First-principles data

With BLYP+D3(BJ), we obtain for Na$_{2}$CsNbO$_{4}$ in I-42m a static permittivity of 6.